DFT results

MgNbFe4 (F-43m); r2SCAN; unscreened free-carrier plasma energy ħω_p: 3.04 eV; lowest plasmon excitation energy: 16.72 eV; solar-weighted absorptance of an optically thick sample: 40 %; T_vis of a 10 nm film: 19 %; average imaginary part of the interband relative permittivity (800–2500 nm): 50
CsNaSiH6 (P312); r2SCAN; first-neighbor distance r(Si–H): 1.60 angstrom; first-neighbor distance r(Na–H): 2.22 angstrom; first-neighbor distance r(Cs–H): 2.91 angstrom
BaMg2Bi2 (P-3m1); GW (G0W0 from r2SCAN); calculated direct gap E_g^dir: 1.42 eV; quasi-particle pole strength at the valence band top: 0.77; Z factor at the conduction band edge: 0.79; calculated electronic band gap E_g with SOC included: 0.85 eV; calculated minimum direct band gap with spin-orbit coupling: 0.85 eV
Y10Mg3Ni (P63/mmc); r2SCAN; Y 4d projected DOS at the Fermi level (states/eV per Y atom): 1.09; Ni 3d projected DOS at the Fermi level (states/eV per Ni atom): 0.11
NpRhIr2B2 (Cmmm); r2SCAN; unscreened free-carrier plasma energy ħω_p: 3.93 eV; unscreened plasma energy (minimum over polarisation directions): 2.71 eV; lowest plasmon excitation energy: 16.04 eV; solar-weighted absorptance of an optically thick sample: 44 %; T_vis of a 10 nm film: 21 %; hyperbolic spectral bandwidth Δ(ħω): 0.00 eV
Ba2FeTeO6 (C2/m); r2SCAN+U; magnetic moment per atom: 0.00 Bohr magnetons per atom
Ti3Fe2Ga (P4/mmm); r2SCAN; bulk elastic modulus: 128 GPa
Sc3TiIr4 (P4/mmm); r2SCAN; first-neighbor distance r(Ti–Ir): 2.66 angstrom; first-neighbor distance r(Sc–Ir): 2.75 angstrom
SrIrV2O8 (P-3m1); r2SCAN; 5d-projected electron count per Ir site in the occupied bands: 6.5; band center ε_5d − E_F of occupied Ir states: -3.77 eV; 3d-projected electron count per V site in the occupied bands: 3.0; band center ε_3d − E_F of occupied V states: -4.38 eV; 2p-projected electron count per O site in the occupied bands: 4.8; band center ε_2p − E_F of occupied O states: -3.79 eV
YInWO6 (P42nm); r2SCAN shifted to the HSE06 gap; long-wavelength refractive index: 2.12; high-frequency dielectric constant: 4.50; index of refraction n for 589 nm light: 2.19; long-wavelength birefringence: 0.076; refractive-index anisotropy at 589 nm: 0.076; Abbe number V_d: 23
NbOI2 (C2); r2SCAN+rVV10; B/G: 1.45; speed of sound (longitudinal): 3.20 km s⁻¹; transverse wave speed c_T: 1.92 km s⁻¹; mean sound velocity v_m: 2.12 km s⁻¹; Debye temperature θ_D: 210 K; κ_L,min: 0.43 W m⁻¹ K⁻¹
La12Co6Ag (Im-3); r2SCAN; ⟨q_Bader⟩(La): 0.83 e; ⟨q_Bader⟩(Co): -1.32 e; ⟨q_Bader⟩(Ag): -1.50 e
Rb3Ag2CeCl9 (P-3m1); r2SCAN+rVV10; EFG V_zz (Ag): 0.93 ×10²¹ V/m²; asymmetry parameter of the electric field gradient at Ag: 0.00
VRuRhGa (P4mm); r2SCAN; avg. Bader vol. (V): 9.3 Å^3; avg. Bader vol. (Ru): 16.8 Å^3; avg. Bader vol. (Rh): 16.9 Å^3; avg. Bader vol. (Ga): 11.1 Å^3
Rh3TeBr7 (P3m1); HSE06; calculated bandgap energy: 2.09 eV
Sr2MgAs2 (Cmc21); r2SCAN+rVV10; EFG V_zz (Mg): -0.86 ×10²¹ V/m²; asymmetry parameter of the electric field gradient at Mg: 0.86; unsigned quadrupole coupling constant (QCC) of Mg: 4.15 MHz; maximum magnesium nuclear quadrupole resonance (NQR) frequency: 1.12 MHz
Ba4Y2Cu5FeO14 (Cmmm); r2SCAN+U; EFG V_zz (Ba): 8.93 ×10²¹ V/m²; asymmetry parameter of the electric field gradient at Ba: 0.94; unsigned quadrupole coupling constant (QCC) of Ba: 50.9 MHz; maximum barium nuclear quadrupole resonance (NQR) frequency: 29.0 MHz; EFG V_zz (Y): -1.87 ×10²¹ V/m²; asymmetry parameter of the electric field gradient at Y: 0.69
C20H36NiS8 (P-1); r2SCAN+rVV10; DOS effective mass m_d* of the conduction band: 7.3 mₑ; conduction band effective density of states N_c at 300 K: 5e+20 per cm³; energy separation to the next conduction band: 1.03 eV; effective hole mass: 6.2 mₑ; m_dh*: 5.4 mₑ; VB effective density of states at 300 K: 3.2e+20 per cm³
Y3AsSe2 (Immm); r2SCAN; (ρλ)_max (worst transport axis): 18.8 ×10⁻¹⁶ Ω m²
Tl2VI2Br4 (Immm); r2SCAN+U+rVV10; absolute local spin moment on V including SOC: 1.14 μB
Co2NiPtN (P4/mmm); r2SCAN; unsigned quadrupole coupling constant (QCC) of Ni: 3.48 MHz; maximum nickel nuclear quadrupole resonance (NQR) frequency: 1.74 MHz; EFG V_zz (N): 1.10 ×10²¹ V/m²; asymmetry parameter of the electric field gradient at N: 0.00; unsigned quadrupole coupling constant (QCC) of N: 0.542 MHz; maximum nitrogen nuclear quadrupole resonance (NQR) frequency: 0.406 MHz
CaLaPt4Sn2 (P-6m2); r2SCAN; hyperbolic spectral bandwidth Δ(ħω): 0.00 eV; average imaginary part of the interband relative permittivity (800–2500 nm): 28
Li2NiW2O8 (P-1); r2SCAN+U shifted to the HSE06 gap; long-wavelength refractive index: 2.13; high-frequency dielectric constant: 4.55; index of refraction n for 589 nm light: 2.19; long-wavelength birefringence: 0.122; refractive-index anisotropy at 589 nm: 0.138; Abbe number V_d: 27
K2TeO2F4 (I4/m); r2SCAN shifted to the HSE06 gap; ordinary refractive index at 589 nm: 1.48; real part of the refractive index for E ∥ c at 589 nm: 1.57